DFT results

When tetragonal Rh-Ag compound Rh3Ag4 (I4/mmm, tetragonal) is calculated with r2SCAN, the unit-cell edge length a is 2.762 Å, the c lattice constant is 28.85 Å, the density is 11.17 g/cc, the average nearest-neighbor distance ⟨d_NN⟩ is 2.715 Å and the mean nearest-neighbour (NN) distance of silver for a coordination number of 12 is 2.850 Å.
When the (100) surface of V5Ir (Cmmm) (8.5 Å film) is calculated with r²SCAN+rVV10, the surface energy γ is 3.2 J m-2.
We ran MACE-MPA-0 (machine-learned potential) on tetragonal Cs3PtO4 (cesium platinum oxide) (I4/mmm, tetragonal) and found that its lowest ω_opt(Γ) (< 0 if imaginary) is 34.58 cm⁻¹.
We ran LAK on the Ge(W) defect (site 2 of 2) in monoclinic WO3 (P21/c, monoclinic) (site fraction 1/8) and found that its net spin magnetization integrated over the cell is 2 μB and its largest local spin magnetic moment μ_spin is 0.686 μB.
We ran r2SCAN on the neutral Va(V) defect (site 2 of 3) in orthorhombic V-Rh compound V3Rh5 (Amm2, orthorhombic) (32-site supercell, μ_Rh at the Rh-rich limit) (remark: doubtful: the cells may be in different spin or electronic states, so their differences needn't come from the stated change) and found that its energy of formation is 0.7 eV.
We ran r²SCAN+rVV10 on the (010) surface plane of monoclinic Y2CrMnO6 (yttrium chromium manganese oxide) (P21/c, monoclinic) (slab thickness = 8.5 Å) (remark: not the ground state) and found that its largest local spin magnetic moment μ_spin is 3.370 μB.
When the (010) surface plane of monoclinic ordered Mg0.4Cd0.6S0.4Se0.6 (Cm, monoclinic) (slab thickness = 4.2 Å) is calculated with r2SCAN, the calculated smallest direct gap is 2.933 eV.
When a neutral Ca-on-Sr antisite (site 2 of 2) in Sr3Ca4Zn (P4/mmm) (32-atom cell, from the pure elements) is calculated with r²SCAN+D3(BJ)-ATM, the energy of formation is 0.0 eV.